Calculated properties

BLYP gives BaCaAg2Sn2 in C2 (remark: doubtful: it includes the strain energy of another functional's geometry) an energy of mixing from BaAgSn and CaAgSn in the Imm2 structure of 12.32 meV/atom.